Task: estimate the LAK + Boltzmann transport with a constant relaxation time result for Lu5Ge3C (space group P6_3/mcm, #193) (crystal structure from r2SCAN) (remark: the same calculation in r2SCAN missed its lab check on Hall coefficients for a constant mean free path; so anisotropic that a polycrystal's value can lie far from the mean).
Answer: ordinary R_H at 295 K (H ∥ a, low-field limit, negative if electron-like) 12.0 ×10⁻¹⁰ m³/C, 295 K low-field ordinary Hall coefficient (B along c, electrons negative, holes positive) -11.7 ×10⁻¹⁰ m³/C and ordinary R_H at 295 K (low-field limit, directional average, negative if electron-like) 4.11 ×10⁻¹⁰ m³/C

Task: estimate the LAK + Boltzmann transport with a constant relaxation time result for SrAg2Ge2 (space group I4/mmm, #139) (crystal structure from r2SCAN) (remark: the same calculation in r2SCAN missed its lab check on Hall coefficients for a constant mean free path; a component's sign depends on the scattering that is assumed).
Answer: ordinary R_H at 295 K (H ∥ a, low-field limit, negative if electron-like) -1.06 ×10⁻¹⁰ m³/C, 295 K low-field ordinary Hall coefficient (B along c, electrons negative, holes positive) -0.686 ×10⁻¹⁰ m³/C and ordinary R_H at 295 K (low-field limit, directional average, negative if electron-like) -0.936 ×10⁻¹⁰ m³/C

Q: What does PBEsol + Boltzmann transport with a constant mean free path give for Ca3Ga5 (space group Cmcm, #63) (structure optimized with r2SCAN, axes chosen so that c > b > a) (remark: the same calculation in r2SCAN missed its lab check; so anisotropic that a polycrystal's value can lie far from the mean)?
A: The ordinary R_H at 295 K (H ∥ a, low-field limit, negative if electron-like) is 0.095 ×10⁻¹⁰ m³/C, the ordinary Hall effect (OHE) coefficient in a weak b-axis magnetic field at 295 K (negative for electrons) is 8.84 ×10⁻¹⁰ m³/C, the 295 K low-field ordinary Hall coefficient (B along c, electrons negative, holes positive) is 8.13 ×10⁻¹⁰ m³/C and the ordinary R_H at 295 K (low-field limit, directional average, negative if electron-like) is 5.69 ×10⁻¹⁰ m³/C.

Q: What does r2SCAN + Boltzmann transport with a constant mean free path give for LaPdIn2 (space group Cmcm, #63) (relaxed using the r2SCAN functional, a the shortest axis and b the longest) (remark: this method missed its lab check; a component's sign depends on the scattering that is assumed)?
A: The ordinary R_H at 295 K (H ∥ a, low-field limit, negative if electron-like) is 1.88 ×10⁻¹⁰ m³/C, the ordinary Hall effect (OHE) coefficient in a weak b-axis magnetic field at 295 K (negative for electrons) is 3.09 ×10⁻¹⁰ m³/C, the 295 K low-field ordinary Hall coefficient (B along c, electrons negative, holes positive) is -0.246 ×10⁻¹⁰ m³/C and the ordinary R_H at 295 K (low-field limit, directional average, negative if electron-like) is 1.58 ×10⁻¹⁰ m³/C.

Q: What does r2SCAN with spin–orbit coupling + Boltzmann transport with a constant relaxation time give for LaNiZn (space group P-62m, #189) (crystal structure from r2SCAN) (remark: the same calculation in r2SCAN missed its lab check on Hall coefficients for a constant mean free path)?
A: The ordinary R_H at 295 K (H ∥ a, low-field limit, negative if electron-like) is -2.28 ×10⁻¹⁰ m³/C, the 295 K low-field ordinary Hall coefficient (B along c, electrons negative, holes positive) is 1.65 ×10⁻¹⁰ m³/C and the ordinary R_H at 295 K (low-field limit, directional average, negative if electron-like) is -0.967 ×10⁻¹⁰ m³/C.

Q: What does r2SCAN + Boltzmann transport with a constant relaxation time give for δ-Pd2Al3 (space group P-3m1) (r2SCAN structure) (remark: this method missed its lab check on Hall coefficients for a constant mean free path)?
A: The ordinary R_H at 295 K (H ∥ a, low-field limit, negative if electron-like) is 2.92 ×10⁻¹⁰ m³/C, the 295 K low-field ordinary Hall coefficient (B along c, electrons negative, holes positive) is 3.94 ×10⁻¹⁰ m³/C and the ordinary R_H at 295 K (low-field limit, directional average, negative if electron-like) is 3.26 ×10⁻¹⁰ m³/C.

Task: estimate the LAK + Boltzmann transport with a constant relaxation time result for hexagonal ReB2 (crystal structure from r2SCAN) (remark: the same calculation in r2SCAN missed its lab check on Hall coefficients for a constant mean free path; the mean Hall coefficient's sign depends on the scattering that is assumed; so anisotropic that a polycrystal's value can lie far from the mean).
Answer: ordinary R_H at 295 K (H ∥ a, low-field limit, negative if electron-like) 0.822 ×10⁻¹⁰ m³/C, 295 K low-field ordinary Hall coefficient (B along c, electrons negative, holes positive) -2.47 ×10⁻¹⁰ m³/C and ordinary R_H at 295 K (low-field limit, directional average, negative if electron-like) -0.274 ×10⁻¹⁰ m³/C

Q: What does r2SCAN + Boltzmann transport with a constant relaxation time give for LuPdIn (space group P-62m, #189) (crystal structure from r2SCAN) (remark: this method missed its lab check on Hall coefficients for a constant mean free path; the mean Hall coefficient's sign depends on the scattering that is assumed; so anisotropic that a polycrystal's value can lie far from the mean)?
A: The ordinary R_H at 295 K (H ∥ a, low-field limit, negative if electron-like) is 1.49 ×10⁻¹⁰ m³/C, the 295 K low-field ordinary Hall coefficient (B along c, electrons negative, holes positive) is 5.93 ×10⁻¹⁰ m³/C and the ordinary R_H at 295 K (low-field limit, directional average, negative if electron-like) is 2.97 ×10⁻¹⁰ m³/C.